Computed values

formula	system	method	remark	energy of the crystal that it was cut from relative to the bulk monoclinic (P21/c) phase [meV per cation]
a free-standing (112) film of 8 cation layers cut from tetragonal (P42/nmc) HfO2	indexed on a 3.6 × 3.6 × 5.2 Å cell, with 1 NH3 taken up on each face per 36 Å² cell	PBEsol on r2SCAN+rVV10 geometries	not checked against measurements	134.8
a free-standing (110) film of 6 cation layers cut from tetragonal (P42/nmc) ZrO2	indexed on a 3.6 × 3.6 × 5.2 Å cell, with 2 × (O replaced by 2 F) on each face per 26 Å² cell	PBEsol on r2SCAN+rVV10 geometries	not checked against measurements	78.7
vacuum-separated Hf0.5Zr0.5O2 (111) slab containing 5 cation planes and constructed from the non-centrosymmetric orthorhombic structure (space group Pca2_1)	polar axis c, Hf and Zr in alternate planes, with 1 HCl taken up on each face per 45 Å² cell	PBEsol on r2SCAN+rVV10 geometries	not checked against measurements	55.2